Computed values

compound  system  functional  remark  result
Ru (0001), bare  reaction HfCl4 → HfCl3* + Cl* at a full inhibitor layer of p-toluidine (bound by toluidine → C7H8N* + ½ H2; 1.9 per nm²), lateral cell area 1.57 nm², under 10 Pa of gas  transition-state theory on rev-vdW-DF2//r2SCAN+rVV10  not checked against measurements; an unconfirmed saddle; the inhibitors move aside, over an unknown barrier; the product can fall back, so it assumes a further step that takes 1 s; the top may be a constrained point on the way into the layer; with estimated vibrations  log10 of the net rate per site in s⁻¹, ignoring competing reactions (150 °C) -1.2; log10 of the net rate per site in s⁻¹, ignoring competing reactions (250 °C) -3.5; log10 of the net rate per site in s⁻¹, ignoring competing reactions (350 °C) -5.0
amorphous HfO₂ with 6.7 OH/nm²  reaction HfCl4 → HfCl4* (between the inhibitors) at a full inhibitor layer of pinacolborane (bound by HBpin + H* → BC6H12O2* + H2; 3.3 per nm²), less one molecule per cell,, lateral cell area 1.19 nm², under 10 Pa of gas  transition-state theory on optB88-vdW//r2SCAN+rVV10  not checked against measurements; from a constrained structure, not a true saddle; one patch of a glass that a learned potential made; the product can fall back, so it assumes a further step that takes 1 s; the top may be a constrained point on the way into the layer; with estimated vibrations  log10 of the net rate per site in s⁻¹, ignoring competing reactions (150 °C) 4.2; log10 of the net rate per site in s⁻¹, ignoring competing reactions (250 °C) 2.6; log10 of the net rate per site in s⁻¹, ignoring competing reactions (350 °C) 0.1
amorphous SiO₂ with 4.1 OH/nm²  reaction [C6H5O]* + Ru(EtCp)2 → EtCp* + [C6H5O]Ru(EtCp) (Ru(EtCp)2 = bis(ethylcyclopentadienyl)ruthenium) at a full inhibitor layer of phenol (bound by phenol + OH* → C6H5O* + H2O; 4.1 per nm²), less one molecule per cell,, lateral cell area 1.45 nm², under 10 Pa of gas  transition-state theory on rev-vdW-DF2//r2SCAN+rVV10  not checked against measurements; from a constrained structure, not a true saddle; one patch of a glass that a learned potential made; the final products' energy is unknown; the slab has a lower form; with estimated vibrations  log10 of the net rate per site in s⁻¹, ignoring competing reactions (150 °C) -50.1; log10 of the net rate per site in s⁻¹, ignoring competing reactions (250 °C) -41.2; log10 of the net rate per site in s⁻¹, ignoring competing reactions (350 °C) -35.1
W (110), bare  reaction [C8H17S]* + MoCl5 → Cl* + [C8H17S]MoCl4* at a full inhibitor layer of 1-octanethiol (bound by OctSH → C8H17S* + ½ H2; 6.1 per nm²), less one molecule per cell,, lateral cell area 1.48 nm², under 10 Pa of gas  transition-state theory on rev-vdW-DF2//r2SCAN+rVV10  not checked against measurements; from a constrained structure, not a true saddle; the adsorbed precursor is ionized, so this holds only at about one per cell; the separated products may be too high; the top may be a constrained point on the way into the layer; with estimated vibrations  log10 of the net rate per site in s⁻¹, ignoring competing reactions (250 °C) -1.6; log10 of the net rate per site in s⁻¹, ignoring competing reactions (400 °C) -1.4; log10 of the net rate per site in s⁻¹, ignoring competing reactions (550 °C) -1.3
Cu (111), bare  reaction [C4H7O2]* + HfCp(NMe2)3 → NMe2* + [C4H7O2]Hf(C5H5)(NMe2)2* (HfCp(NMe2)3 = (cyclopentadienyl)tris(dimethylamido)hafnium) at a full inhibitor layer of butanoic acid (bound by nPrCOOH → C4H7O2* + ½ H2; 6.1 per nm²), less one molecule per cell,, lateral cell area 1.48 nm², under 10 Pa of gas  transition-state theory on r2SCAN+rVV10  not checked against measurements; a structure isn't fully relaxed; a surface atom is drawn up, over an unknown barrier; from a constrained structure, not a true saddle; the final products' energy is unknown; with estimated vibrations  log10 of the net rate per site in s⁻¹, ignoring competing reactions (150 °C) -39.6; log10 of the net rate per site in s⁻¹, ignoring competing reactions (250 °C) -32.5; log10 of the net rate per site in s⁻¹, ignoring competing reactions (350 °C) -27.7
disordered RuO2 layer on Ru(0001), with 3.8 OH per nm² (a model of ruthenium's native oxide), carrying the product of WF6 → WF5* + F* (with further changes of bonds)  reaction WF5* + H2 → WHF4* + HF, lateral cell area 1.57 nm², under 10 Pa of gas  transition-state theory on r2SCAN+rVV10  not checked against measurements; one patch of a glass that a learned potential made; the precursor's own reaction is doubtful  log10 of the net rate per site in s⁻¹, ignoring competing reactions (150 °C) -15.9; log10 of the net rate per site in s⁻¹, ignoring competing reactions (250 °C) -12.3; log10 of the net rate per site in s⁻¹, ignoring competing reactions (350 °C) -9.9; log10 of the net rate per site in s⁻¹, ignoring competing reactions (450 °C) -8.2
amorphous Si₃N₄ with 4.3×10¹⁴ cm⁻² NH₂ and 4.3×10¹⁴ cm⁻² NH  reaction [C5H7O2]* + Ru(cymene)(chd) → [C5H7O2]Ru(cymene)* + chd (Ru(cymene)(chd) = (1,3-cyclohexadiene)(p-cymene)ruthenium) at a full inhibitor layer of acetylacetone (enol) (bound by Hacac + NH2* → C5H7O2* + NH3; 3.4 per nm²), lateral cell area 1.16 nm², under 10 Pa of gas  transition-state theory on r2SCAN+rVV10  not checked against measurements; its edge-sharing tetrahedra may be unusually reactive; no saddle was found; one patch of a glass that a learned potential made; the products lie above the transition state; the slab has a lower form; with estimated vibrations  log10 of the net rate per site in s⁻¹, ignoring competing reactions (150 °C) -23.8; log10 of the net rate per site in s⁻¹, ignoring competing reactions (250 °C) -19.0; log10 of the net rate per site in s⁻¹, ignoring competing reactions (350 °C) -15.7
clean TiN(100)  reaction Ru(tmm)(CO)3 → Ru(tmm)(CO)2* + CO* (Ru(tmm)(CO)3 = tricarbonyl(trimethylenemethane)ruthenium) at a full inhibitor layer of butylsilane (bound by SiH3(nBu) → SiC4H11* + ½ H2; 5.6 per nm²), lateral cell area 1.78 nm², under 10 Pa of gas  transition-state theory on optB88-vdW//r2SCAN+rVV10  not checked against measurements; from a constrained structure, not a true saddle; its electronic state is in doubt; the final products' energy is unknown; with estimated vibrations  log10 of the net rate per site in s⁻¹, ignoring competing reactions (150 °C) -67.5; log10 of the net rate per site in s⁻¹, ignoring competing reactions (250 °C) -55.0; log10 of the net rate per site in s⁻¹, ignoring competing reactions (350 °C) -46.5
a-MoO₃ surface (4.1 OH nm⁻²) representing the native oxide of molybdenum  reaction Ru(EtCp)2 → C14H17Ru* + H* (by C-H scission; Ru(EtCp)2 = bis(ethylcyclopentadienyl)ruthenium) at a full inhibitor layer of ethanol (bound by EtOH + OH* → C2H5O* + H2O; 3.4 per nm²), less one molecule per cell,, lateral cell area 1.46 nm², under 10 Pa of gas  transition-state theory on optB88-vdW//r2SCAN+rVV10  not checked against measurements; from a constrained structure, not a true saddle; its electronic state is in doubt; one patch of a glass that a learned potential made; the adsorbed precursor is ionized, so this holds only at about one per cell; the product can fall back, so it assumes a further step that takes 1 s; with estimated vibrations  log10 of the net rate per site in s⁻¹, ignoring competing reactions (150 °C) -3.2; log10 of the net rate per site in s⁻¹, ignoring competing reactions (250 °C) -2.8; log10 of the net rate per site in s⁻¹, ignoring competing reactions (350 °C) -4.5
amorphous Al₂O₃ with 7.2 OH/nm²  reaction O-H* + MoO2(acac)2 → O-MoO2(acac)* + Hacac (MoO2(acac)2 = bis(acetylacetonato)dioxomolybdenum) at a full inhibitor layer of (dimethylamino)trimethylsilane (bound by SiMe3(NMe2) + H* → SiC3H9* + C2H7N; 2.7 per nm²), lateral cell area 1.11 nm², under 10 Pa of gas  transition-state theory on HSE06-D3(BJ)//r2SCAN+rVV10  not checked against measurements; from a constrained structure, not a true saddle; one patch of a glass that a learned potential made; the slab has a lower form; the true top may be higher; with estimated vibrations  log10 of the net rate per site in s⁻¹, ignoring competing reactions (150 °C) -13.0; log10 of the net rate per site in s⁻¹, ignoring competing reactions (250 °C) -11.4; log10 of the net rate per site in s⁻¹, ignoring competing reactions (350 °C) -10.2